Computed values

Rh-on-Rh(111) thermal ALD (Rh(hfac)(CO)2 → O2 → NH3), doses: 10 Pa for 2 s then 100 Pa for 10 s then 100 Pa for 10 s, with 5 s purges, hfac: hexafluoroacetylacetonate by a mean-field microkinetic model on rev-vdW-DF2 (worse than guessing on published processes) (remark: this model missed its lab check; the model has no sink for the precursor's carbon, so any that stays limits growth; no growth of Rh, with solid RhO2 favoured; that may be false, as this functional puts deposition too far uphill) → net Rh growth per cycle (300 °C) 0.00 atoms/nm²
thermal ALD of RhSi on silicon-terminated RhSi(011) (MnP structure type, b < a < c) with dicarbonyl(cyclopentadienyl)rhodium(I) as the precursor followed by SiH2Cl2 as the co-reactant, doses: 10 Pa for 2 s then 100 Pa for 10 s, with 5 s purges by a mean-field microkinetic model on rev-vdW-DF2 (worse than guessing on published processes) (remark: this model missed its lab check; the model has no sink for the precursor's carbon, so any that stays limits growth; some by-products' volatility is assumed; self-limited growth) → net Rh growth per cycle (400 °C) 7.8 atoms/nm², net Si growth per cycle (400 °C) 7.9 atoms/nm²